| Crystal | Symmetry | Case | Theory | Volume per atom [Å^3/atom] |
|---|---|---|---|---|
| HgSc4As4Se | R3m | +3% uniaxial strain along [11-20] | HSE06 hybrid DFT | 28.6 |
| Mo1 N6 Ta5 | P-62m | - | PET-OMat-S (machine-learned potential) | 10.8 |